First-principles data

CaReO₃ (space group Pnma, no. 62), transition: Néel; r2SCAN linear response; Weiss temperature from linear-response exchange parameters: -861 K; linear-response magnon bandwidth W: 239 meV; spin-wave velocity (linear response): 83.8 km s⁻¹